At the HSE06 level, vanadium incorporated on the aluminum sublattice in wurtzite aluminum nitride (P6_3mc) (defect charge of +2) shows an on-site force constant of V along the softest direction of 34.0 eV/Å², an on-site force constant of V along the intermediate principal axis of 39.6 eV/Å² and an on-site spring constant k_max of vanadium in the direction of greatest stiffness of 39.6 eV/Å².
According to r²SCAN, vanadium incorporated on the aluminum sublattice in cubic aluminum arsenide (neutral charge state, spin magnetic moment 2 μB) has a diagonal element of the isotropic on-site force-constant matrix of V of 11.5 eV/Å².